Compound & Case & Functional & Shortest bond from adsorbate Mo to surface P [Å] & Largest change in Mo-Cl bond length on adsorption [Å] & Largest change in Mo-O bond length on adsorption [Å] \\
\hline
MoO2Cl2 adsorbed on InP(100)-(2×2), ending in P dimers with one H each & coverage 0.72 per nm², intact & r2SCAN+rVV10 & 2.57 & 0.217 & 0.015 \\